Crystal, Space group, Theory, Reflectivity at 450 nm [%], Reflectivity at 550 nm [%], Reflectivity at 633 nm [%], Reflectivity at 650 nm [%]
YZrIr, #189, DFT-r2SCAN, 44, 42, 47, 49